First-principles data

MgZnO2 (R-3m) (+1.5% uniaxial strain along [11-20]) was studied in r2SCAN meta-GGA, where its low-frequency dielectric constant equals 16.5. Within WC, Nb3S4 (P63/m) (remark: doubtful) is found to have a DOS near EF (about ±0.4 eV) of 0.386 states/eV per atom. Within HSE06 hybrid DFT, Ru4Ge3Si (R3) ((11-20) biaxial strain, ε∥ = +2%, ε⊥ = 0) (remark: doubtful: the step to a band edge, which was taken from another method's bands, may not hold here) is found to have a calculated energy gap of 0.56 eV. Within PW91, lead hafnium titanium oxide (Pb2HfTiO6) (Fm-3m) is found to have a directional harmonic mean hole mass ⟨1/mh*⟩⁻¹ of 0.460 m_e.